MnPd₄(110) (space group I4/m, no. 87) (t_film = 4.3 Å) was studied in PBEsol+DMFT (remark: not the ground state), where its largest lasting moment of a d shell in the paramagnet equals 4.234 μB and its largest instantaneous moment of a d shell equals 4.296 μB.
Within PBEsol+DMFT, MnAu₂Sn₆(110) (space group Immm, no. 71) (t_film = 11.1 Å) is found to have a largest lasting moment of a d shell in the paramagnet of 3.536 μB and a largest instantaneous moment of a d shell of 3.668 μB.